Calculated properties

elementary step SiH2N(CH3)2* → N(CH3)2* + SiH2* over the Si termination of C49-TiSi2(021) indexed with a < c < b by RPBE//rev-vdW-DF2 (remark: not checked against measurements) → reaction energy (each species adsorbed separately) -0.28 eV
hydroxylated tetragonal SrTiO3(001), SrO-ended, with 3.3 OH that bridge two Sr and 3.3 lattice OH per nm², etch step *Sr + *OH + HF(g) → *Sr-F + H2O(g) (HF turning OH into H2O, with its F going to Sr), 1.21 nm² cell by HSE06-D3(BJ)//r²SCAN+rVV10 (remark: not checked against measurements; the surface is metastable, as it has a lower form) → reaction energy (from the separated reactants to the separated products) 0.00 eV, reaction energy (from the separated reactants to the separated products, at the best site found) -0.75 eV, reaction energy (from the separated reactants to the adsorbed products, before desorption) -1.33 eV
surface reaction MoF2_ads → MoF_ads + F_ads on single-crystal Mo(321) by optB88-vdW//rev-vdW-DF2 (remark: this method puts whole depositions too far uphill) → reaction energy (each species adsorbed separately) -0.65 eV
methylated amorphous SiO2 (a model of SiOCH), with 2.8 Si-CH3 and 1.4 OH per nm², reaction Hhfac → hfac* + H* (by O-H scission, opening one of the surface's Si-O bonds; Hhfac = hexafluoroacetylacetone (enol)), 1.45 nm² cell by rev-vdW-DF2//r²SCAN+rVV10 (remark: not checked against measurements; one patch of a glass that a learned potential made; the slab may have a lower form) → reaction energy (from the separated reactants to the adsorbed products) 0.36 eV
Cu–H bond cleavage in adsorbed CuH on Cu(111), leaving Cu* and H* by rev-vdW-DF2 (remark: this method puts whole depositions too far uphill) → reaction energy (each species adsorbed separately) -0.23 eV
reaction SiO* → O* + Si* on Si-terminated tetragonal MoSi2(112) precovered with 14.5 O per nm², 1.24 nm² cell by optB88-vdW//rev-vdW-DF2 (remark: not checked against measurements; the surface itself rearranges; the layer rearranges into a higher form than its reference, and a lower one may exist; the layer has a lower arrangement that the search missed; may include a further rebuilding of the surface) → reaction energy (each species adsorbed separately) 1.16 eV
otherwise H-covered Si(001)-2×1, with one Ga atom just under the site, reaction Cl* + H* → HCl(g) (recombinative desorption) at the two atoms of one dimer (Si-Cl and Si-H), 2.36 nm² cell by RPBE//r²SCAN+rVV10 (remark: not checked against measurements) → reaction energy (to the separated products) 1.97 eV, reaction energy (to the adsorbed products, before desorption) 2.02 eV, desorption energy of the gaseous product -0.06 eV
Si(100)-(2×1) surface with every surface dimer terminated by one F per atom, etch step (*O)(*Si)(*SiF)SiF + F(g) → (*Si)(*SiF)SiF2 + *O• (F• breaking the Si-O back bond, from the Si side; O inserted in one of its back bonds), 1.18 nm² cell by rev-vdW-DF2//r²SCAN+rVV10 (remark: not checked against measurements; other bonds change too) → reaction energy (from the separated reactants to the product) -3.28 eV, reaction energy (from the separated reactants to the product, at the best site found) -3.28 eV